Formula & Space group & Functional & Calculated smallest direct gap [eV] \\
\hline
KSr$_2$O$_6$I & R$\bar{3}$ & DD-RSH-CAM & 7.490 \\